Simulation summary

We ran PBEsol ΔSCF on r²SCAN+rVV10 geometries on a Hf atom (in Cl2Hf; bonded to 2 Cl, and to 3 O of the surface) of the adsorbed product of the step O-H* + O-HfCl3* → (O)2HfCl2* + HCl (earlier: HfCl4 binds at O-H and loses Cl as HCl) on monoclinic HfO2(001) hydroxylated to 7.6 bridged OH groups/nm² (adsorbed at an areal density of 0.95/nm²) (remark: not checked against measurements; the product may have lower forms; less sure for a transition metal in a compound) and found that its core-level Hf 4f7/2 binding-energy shift (relative to Hf bonded to 4 Cl in gaseous HfCl4) is -2.63 eV.